Calculated properties

Q: What does r2SCAN give for Ca₂Pd₆Sb (space group No. 225)?
A: The formation enthalpy is -0.63 eV atom⁻¹.

Q: What does r²SCAN+D4 give for AgBi₄Te₇ (space group No. 164)?
A: The total magnetic moment per atom is 0.00 μB per atom.

Q: What does r2SCAN give for CuPd₁₆Se₃₁ (space group No. 1)?
A: The total magnetic moment per atom is 0.00 μB per atom.

Task: estimate the r2SCAN result for interstitial P in Zr2GaC (space group P63/mmc).
Answer: change in total magnetic moment of the cell on adding one P atom 0.00 Bohr magnetons

Q: What does band alignment in G0W0 (on r²SCAN's bands) give for the (11-20) surface of Ge3TeS2 (space group P3m1) (remark: a learned potential puts a cut that couldn't be used 0.12 J/m² lower)?
A: The G0W0 ionization potential is 5.12 eV, the electron affinity from one-shot GW is 4.41 eV, the Ev(GaAs) − Ev (G0W0, lowest-energy facet) is -0.61 eV, the G0W0 limiting barrier height from GaAs is -0.61 eV and the ΔEc relative to GaAs (G0W0, most stable surface) is -0.24 eV.

Q: What does HSE06 give for ordered Ge₀.₇₅Si₀.₂₅ (space group No. 115)?
A: The computed electronic band gap is 0.95 eV.

Q: What does r²SCAN+rVV10 give for a neutral S vacancy (V_S) in Ca₂In₂S₅ (space group No. 164) (S-rich)?
A: The energy of formation is 1.92 eV.

Task: estimate the r2SCAN result for Mg₄GeN₄ (space group No. 2).
Answer: rigidity modulus 90 GPa and tensile modulus 222 GPa

Task: estimate the the study of adsorption in BEEF-vdW (on RPBE's structures) result for a (010)-oriented surface of Sc₃Te (space group No. 63).
Answer: Bayesian error estimate σ for the adsorption energy of oxygen (BEEF-vdW) 0.44 eV

Q: What does r2SCAN give for a (100)-oriented surface of Ag₃BiSe₄ (space group No. 12)?
A: The E_surf is 0.39 J/m^2.

Q: What does r²SCAN+rVV10 give for ZrPt₆Sn (space group No. 123)?
A: The formation enthalpy is -0.77 eV atom⁻¹.

Q: What does r2SCAN give for SmSbO4 (space group P21/c) (remark: 4f levels left out)?
A: The computed electronic band gap is 3.17 eV.

Task: estimate the r2SCAN result for AgCuHgGeS₄ (space group No. 82).
Answer: ε∞ (r2SCAN) 10.00

Task: estimate the r²SCAN+U result for thenardite (sodium sulfate) (space group No. 70) (no spin).
Answer: computed electronic band gap 5.94 eV

Task: estimate the r2SCAN result for a (109)-oriented surface of Ti₂Nb₃Mo₄ (space group No. 139).
Answer: E_surf 2.40 J/m^2

Task: estimate the r2SCAN result for a neutral Mg vacancy (V_Mg) in MgTiN₂ (space group No. 166).
Answer: vacancy-induced change in total magnetic moment 0.00 Bohr magnetons

Q: What does r2SCAN give for PrIrGe (space group No. 62)?
A: The ρ_calc is 11.14 g/cc, the E_hull (compound itself excluded from the hull) is 25 meV atom⁻¹ and the DOS at EF is 0.37 per eV per atom.

Task: estimate the r2SCAN result for a Na interstitial defect (Naᵢ) in orthorhombic lutetium tungstate.
Answer: Na–host binding energy for a single guest atom 0.18 eV, voltage for inserting one sodium atom 0.18 V, relaxation volume Ω_rel of an interstitial sodium atom 2.1 Å3 and change in total magnetic moment of the cell on adding one Na atom 1 Bohr magnetons

Task: estimate the the study of a defect (r²SCAN, against HSE06's band edges, with one trapped carrier's self-interaction removed) result for a Li interstitial defect (Liᵢ) in hafnium oxide (HfO₂) (space group No. 29).
Answer: energy of formation of the defect with the Fermi energy at the gap centre, in the growth limit that favours it 0.26 eV and ΔEf of the interstitial (EF at mid-gap, μ of the pure element) -0.27 eV

Task: estimate the r²SCAN+U result for ordered CrHf₀.₁₂₅Ti₀.₈₇₅F₆ (space group No. 139).
Answer: largest atomic magnetic moment 3.14 Bohr magnetons, magnetic polarization J 0.00 T and min(E_non-FM) − EFM -2 meV per magnetic atom

Task: estimate the r2SCAN result for a (101̄4)-oriented surface of Sc₂GeS (space group No. 166).
Answer: work function Φ 4.02 eV

Q: What does r2SCAN give for the (310) surface of Fe4Pt (space group I4/m)?
A: The r2SCAN molecular adsorption energy of N₂ is -0.91 eV.

Q: What does r2SCAN give for TlTi₄S₈ (space group No. 166)?
A: The elongation of the equilibrium crystal habit is 1, the Wulff shape flatness is 3.96, the relative area of the most exposed facet family in the Wulff construction is 55 %, the average surface energy of the equilibrium crystal shape is 0.199 J/m^2 and the formation energy ΔEf for a 5 nm crystallite is -1.391 eV atom⁻¹.

Q: What does r2SCAN give for Al₃₆CP₃₆ (space group No. 156) (no spin)?
A: The ρ_calc is 2.99 g/cc, the cohesion energy is 3.94 eV atom⁻¹ and the DOS at EF is 0.139 per eV per atom.